compound	symmetry	functional	result
LaY6Te8	Fm-3m	r2SCAN+rVV10	reflectance (450 nm) 23 %; reflectance (550 nm) 19 %; reflectance (633 nm) 12 %; reflectance (650 nm) 11 %
YMn3Pd12	P4/mmm	DFT-r2SCAN	nearest neighbours (Mn–Pd) 2.75 Å; nearest neighbours (Pd–Pd) 2.75 Å; nearest neighbours (Y–Pd) 2.80 Å